Formula  Symmetry  Case  Theory  (3+/+) thermodynamic transition level above the valence band edge [eV]  (3+/+) thermodynamic transition level below the conduction band edge [eV]  (+/0) thermodynamic transition level above the valence band edge [eV]  (+/0) thermodynamic transition level below the conduction band edge [eV]
Ba2VN3  Cmce  V vacancy  HSE06  0.69  1.71  1.64  0.76